Calculated properties

Formula & Symmetry & Case & Functional & Result \\
\hline
Pt5CdSi & P4/mmm & - & r²SCAN & volume per atom 16 Å^3/atom \\
Zr4CrN5 & R-3m & +3.6% uniaxial strain along [0001], other dimensions held & PBEsol+DMFT & highest long-lived on-site d-electron moment in the paramagnetic (PM) phase 2.292 Bohr magnetons; largest instantaneous d-shell magnetic moment 2.678 Bohr magnetons \\
C$_{6}$H$_{2}$F$_{4}$ & #14 & pressurized to 4 GPa & r2SCAN+rVV10 & theoretical band gap 3.8 eV \\
C$_{4}$H$_{10}$N$_{4}$Te$_{2}$ & #2 & pressurized to 4 GPa & rVV10 & m$_{e}$* 2.12 m₀ \\
Au$_{3}$PS$_{4}$ & #215 & - & GGA-PBEsol & Poisson's ratio (Voigt–Reuss–Hill average) 0.445; polycrystalline longitudinal sound velocity 3.543 km s⁻¹; polycrystalline shear wave velocity 1.119 km s⁻¹; elastic-constant Debye temperature T$_{D}$ 138.6 K \\
β-TiAl$_{2}$O$_{5}$ & #63 & (001) biaxial strain, ε = +1.2% & GGA-PBEsol & volume per atom 10 Å^3/atom \\
V$_{2}$Fe$_{2}$O$_{7}$ & #15 & - & SOGGA & D(E) averaged from about 0.4 eV below to about 0.4 eV above E$_{F}$ 0.498 states/eV per atom; spin polarization near E$_{F}$ -97.60 %; highest spin magnetic moment among all atomic sites 3.538 Bohr magnetons \\
B$_{3}$N$_{2}$As & #155 & -2.25% biaxial strain in (0001), no Poisson relaxation & HSE & theoretical band gap 1.7 eV \\